crystal	space group	system	method	result
strontium scandium arsenide (SrScAs)	P4/nmm, No. 129	V<sub>Sc</sub><sup>×</sup> defect, 48-atom supercell	GGA-PBEsol	average DOS within approximately ±0.4 eV of the Fermi level 0.926 states/eV per atom
Hf6Zr2C3N5	Cm	neutral C vacancy (site 3 of 3), 48-atom cell	GGA-PBEsol	average DOS within approximately ±0.4 eV of the Fermi level 0.267 states/eV per atom
Ta-V-Mo compound TaV<sub>3</sub>Mo<sub>4</sub>	Pmmm, No. 47	Ti<sub>V</sub> defect (site 1 of 2), 1-in-12 replacement	HISS	average DOS within approximately ±0.4 eV of the Fermi level 0.719 states/eV per atom
Ti<sub>3</sub>SiO	Cmcm, No. 63	As<sub>Si</sub> defect, 1-in-6 replacement	vdW-DF3-opt2	average DOS within approximately ±0.4 eV of the Fermi level 0.537 states/eV per atom
beta-Cu<sub>4</sub>Ti	-	(100)-oriented surface, 8.9 Å thin film	HISS	average DOS within approximately ±0.4 eV of the Fermi level 0.352 states/eV per atom
europium mercury tin sulfide (EuHgSnS<sub>4</sub>)	Ama2, No. 40	Al<sub>Hg</sub> defect, 1-in-4 replacement	HSE06 hybrid DFT	average DOS within approximately ±0.4 eV of the Fermi level 0.026 states/eV per atom; spin polarisation in the vicinity of the Fermi level 5.14 %; total spin magnetic moment of the cell 27 Bohr magnetons; largest local magnetic moment (spin contribution) 6.955 Bohr magnetons
Ca-Ni-Al compound CaNi<sub>2</sub>Al<sub>2</sub>	Fmmm, No. 69	-	HSE06 hybrid DFT	average DOS within approximately ±0.4 eV of the Fermi level 0.380 states/eV per atom
titanium cobalt germanide (Ti<sub>4</sub>Co<sub>7</sub>Ge<sub>6</sub>)	Im-3m, No. 229	-	r2SCAN meta-GGA	average DOS within approximately ±0.4 eV of the Fermi level 0.742 states/eV per atom
Sr-Pt-Au-Ga compound Sr<sub>2</sub>Pt<sub>3</sub>AuGa<sub>4</sub>	C222, No. 21	Si<sub>Ga</sub> defect (site 2 of 3), 1-in-12 replacement	r2SCAN meta-GGA	average DOS within approximately ±0.4 eV of the Fermi level 0.464 states/eV per atom
Sc-Pt-Cu compound Sc<sub>6</sub>PtCu<sub>5</sub>	Cmmm, No. 65	Pt<sub>Cu</sub><sup>×</sup> defect (site 1 of 3), 36-atom supercell	HSE06 hybrid DFT	average DOS within approximately ±0.4 eV of the Fermi level 0.501 states/eV per atom
WNbSe<sub>3</sub>Te	P3m1, No. 156	As<sub>Te</sub> defect (site 2 of 2), 1-in-6 replacement	r2SCAN+rVV10	average DOS within approximately ±0.4 eV of the Fermi level 0.543 states/eV per atom
magnesium rhodium carbide (Mg<sub>2</sub>Rh<sub>6</sub>C)	Fm-3m, No. 225	Ge<sub>C</sub> defect, 1-in-4 replacement	HSE06 hybrid DFT	average DOS within approximately ±0.4 eV of the Fermi level 0.602 states/eV per atom
TaAlCo2Cu2	Imm2	-	r2SCAN meta-GGA	average DOS within approximately ±0.4 eV of the Fermi level 0.680 states/eV per atom
Fe3Co2Ni7	Amm2	neutral C interstitial, 24-atom cell	HSE03	average DOS within approximately ±0.4 eV of the Fermi level 0.263 states/eV per atom; spin polarisation in the vicinity of the Fermi level -21.09 %; total spin magnetic moment of the cell 35.89 Bohr magnetons; largest local magnetic moment (spin contribution) 3.424 Bohr magnetons
PtPd2Te3Se3	P3m1	neutral Te-on-Pt antisite, 36-atom cell	HLE17	average DOS within approximately ±0.4 eV of the Fermi level 0.443 states/eV per atom
Y<sub>8</sub>CSe<sub>3</sub>S<sub>4</sub>	R-3m, No. 166	Y<sub>i</sub><sup>×</sup> defect, 32-atom supercell	GGA-PBEsol	average DOS within approximately ±0.4 eV of the Fermi level 0.407 states/eV per atom